DFT results

BaSrScSbO6 (space group R3) by GGA-PBEsol (remark: doubtful) → hole eff. mass (directional harmonic avg.) 2.152 m0
cubic CoF₆Rb₂ (space group Fm-3m) by r²SCAN → highest spin magnetic moment among all atomic sites 3.468 μB
tetragonal BaCuPSe₄ (space group I-4) by GGA-PBEsol → ΔH_f -0.65 eV per atom
monoclinic AgO₈P₂Rh (space group C2/m), (001)-plane biaxial strain: +2% by GGA-PBEsol → total magnetic moment per atom 0.01 μB per atom
hexagonal C₂GaInNb₄ (space group P-6m2), (0001)-plane biaxial strain: -2.4% by revTPSS → DOS near E_F (about ±0.2 eV) 0.425 states/eV per atom
monoclinic ClI₅K₂Na₄ (space group C2/m) by r²SCAN → volume 35.1 Å³/atom
rhombohedral CMgTi₂ (space group R-3m), +1.8% [11-20]/[0001] shear strain by GGA-PBEsol → DOS near E_F (about ±0.2 eV) 0.525 states/eV per atom, average electron speed at the Fermi level 2.628 10⁵ m/s, strain energy 0.167 meV atom⁻¹, shear stress τ 0.289 GPa
hexagonal FHg (space group P6₃mc) by SevenNet-l3i5 (machine-learned potential) (remark: doubtful: it includes the strain energy of another functional's geometry) → relative total energy (I4/mmm phase taken as zero) 277.9 meV atom⁻¹
monoclinic Ba₂S₂Se₂Si (space group P2₁/m) by r²SCAN → volume 28.9 Å³/atom
orthorhombic La₂LiMg₄Pt (space group Amm2) by GGA-PBEsol → ΔH_f -0.33 eV per atom
TiNiCu4Al2 (space group Pmmm), -2% biaxial strain in the (010) plane by HSEsol → DOS near E_F (about ±0.2 eV) 0.417 states/eV per atom
tetragonal NiRuSb₂Ti₂ (space group I-42d) by r²SCAN → CBM effective mass 0.98 m0
monoclinic O₄Ru (space group C2/c), at 6 gigapascals by LDA → computed bandgap energy 2.03 eV
rhombohedral BrOSm (space group R-3m) by SevenNet-l3i5 (machine-learned potential) → arithmetic mean of the Voigt and Reuss shear moduli 9.70 GPa, aggregate Young's modulus Y (VRH) 25.35 GPa, elastic stiffness constant C11 89.34 GPa, elastic stiffness constant C12 32.36 GPa, elastic stiffness constant C13 6.48 GPa, elastic stiffness constant C33 12.85 GPa
Li2CuPS4 (space group Pc) by HSE → computed bandgap energy 3.29 eV
monoclinic C₆Cl₆ (space group P2₁/c) by rVV10 → hole eff. mass (directional harmonic avg.) 1.455 m0